First-principles data

We ran rev-vdW-DF2 on SiH2OCH(CH3)2(ads) on TiSi2(021) (C49 structure, Si termination, a < c < b) and found that its longest Si-H bond length in the adsorbate is 1.57 Å.
We ran rev-vdW-DF2 on SiH2OC(CF3)(CHC(CF3)(O)) adsorbed on Ir(211) (remark: a pose with a barely broken bond is lower; some starts fell apart, so it may be short-lived) and found that its longest Si-H bond length in the adsorbate is 1.50 Å and its longest C-F bond length in the adsorbate is 1.37 Å.
When SiH3N(CH3)2 adsorbed on the Co/Si-terminated CoSi(100) surface is calculated with rev-vdW-DF2 (remark: some starts fell apart, so it may be short-lived), the longest Si-H bond length in the adsorbate is 1.81 Å.
When adsorbed Si2H6 on the Si-terminated (011) facet of PtSi (axes chosen so that b < a < c) is calculated with rev-vdW-DF2, the longest Si-H bond length in the adsorbate is 1.50 Å and the d_Si–Si of the adsorbed species is 2.35 Å.
When Si2H6 adsorbed on the Mo(110) surface precovered with 8.9 × 10^14 Cl atoms/cm² (1.12 nm² cell) is calculated with rev-vdW-DF2 (remark: an adsorbed state may be short-lived), the longest Si-H bond length in the adsorbate is 1.50 Å and the d_Si–Si of the adsorbed species is 2.35 Å.
We ran rev-vdW-DF2 on cyclo[C(CH2CH3)(SiH2)CHCHCHCH] on Si-terminated IrSi(011) (axes b < a < c) and found that its longest Si-H bond length in the adsorbate is 1.68 Å.
We ran rev-vdW-DF2 on SiH3N(CH3)2 adsorbed on Si-terminated Mo3Si(110) and found that its longest Si-H bond length in the adsorbate is 1.71 Å.
We ran rev-vdW-DF2 on SiH3N(CH3)2 adsorption on Ru/Si-terminated CsCl-type RuSi(110) and found that its longest Si-H bond length in the adsorbate is 1.81 Å.
When SiH2OCH(CH2N(CH3)2)(CH3) adsorbed at the (111) facet of Cu is calculated with rev-vdW-DF2, the longest Si-H bond length in the adsorbate is 1.57 Å.
We ran rev-vdW-DF2 on Si-terminated TiSi(210) (lattice constants b < c < a) with adsorbed SiH2N(CH3)2 and found that its longest Si-H bond length in the adsorbate is 1.57 Å.
When SiH3N(CH3)2 surface species on a TaSi2(10-12) slab with silicon termination is calculated with rev-vdW-DF2 (remark: some starts fell apart, so it may be short-lived), the longest Si-H bond length in the adsorbate is 1.70 Å.